| formula | system | method | remark | IR intensity gain per cell, expressed as a single line of equal peak height [km/mol] |
|---|---|---|---|---|
| hydroxylated (101) face of α-cristobalite SiO2 with 4.9 OH nm⁻² present as single silanols | gain peak (mostly the scissor of NH2 bonded to Hf) in the infrared difference spectrum (after less before, reacting groups only, field normal to the surface, 20 cm-1 line width) of the step O-HfI3* + NH3 → O-HfI2(NH2)* + HI (earlier: HfI4 binds at O-H and loses I as HI), A_cell = 1.6 nm² | r2SCAN+rVV10 | not checked against measurements; the product may have lower forms | 6.4 |